- As3 Ca4 F2 Sr2 (I4/mmm): r2SCAN average Bader volume per Sr atom 21.3 Å3, average Bader volume per Ca atom 13.9 Å3, average Bader volume per As atom 45.2 Å3, average Bader volume per F atom 14.0 Å3
- Ga6 Ni1 Ru1 Sr2 (C2/m): r2SCAN formation energy from the elements -0.4 eV/atom